Calculated properties

a-InGaZnO4 (cooling rate 3 K/ps), Zn atom (bonded to 4 O at 1.97 to 1.99 Å), quenched sample no. 1, free of defects; DFT-r2SCAN (remark: such values missed their lab check; a learned potential made the glass); electric quadrupole interaction constant C_Q(⁶⁷Zn) -17.4 MHz; quadrupolar asymmetry parameter ηQ 0.54